{"compound": "Zn2Sn2As3P", "space_group": "C2", "system": "(30-1) surface", "method": "r2SCAN+rVV10", "surface energy [J/m2]": 0.87}
{"compound": "Sr2Al7Ge", "space_group": "P4mm", "system": "(113) surface", "method": "r2SCAN", "surface energy [J/m2]": 0.78}
{"compound": "PrRhGe3", "space_group": "I4mm", "system": "(100) surface", "method": "r2SCAN", "surface energy [J/m2]": 1.01}
{"compound": "YAu₂Zn₃", "space_group": "P6/mmm, No. 191", "system": "(101̄1) facet", "method": "r2SCAN", "surface energy [J/m2]": 1.32}
{"compound": "Co2TiSi", "space_group": "Fm-3m", "system": "(211) surface", "method": "r2SCAN", "surface energy [J/m2]": 2.79}
{"compound": "RbLa2Ti2NbO10", "space_group": "P4mm", "system": "(101) surface", "method": "r2SCAN", "surface energy [J/m2]": 0.96}
{"compound": "PrRhBr", "space_group": "P-3m1", "system": "(0001) surface", "method": "r2SCAN", "surface energy [J/m2]": 0.02}
{"compound": "Cu2CdGeTeS3", "space_group": "Cm", "system": "(010) surface", "method": "r2SCAN+rVV10", "surface energy [J/m2]": 0.62}
{"compound": "CdZnTe₂", "space_group": "I4̄2d, No. 122", "system": "(102) facet", "method": "r2SCAN+rVV10", "surface energy [J/m2]": 0.40}
{"compound": "AcAlO₃", "space_group": "Pm3̄m, No. 221", "system": "(310) facet", "method": "r2SCAN", "surface energy [J/m2]": 1.76}
{"compound": "AgCd₃InS₅", "space_group": "P1, No. 1", "system": "(010) facet", "method": "r2SCAN", "surface energy [J/m2]": 0.39}
{"compound": "orthorhombic Sr2Ge", "space_group": "Pnma", "system": "(001) surface", "method": "r2SCAN", "surface energy [J/m2]": 0.57}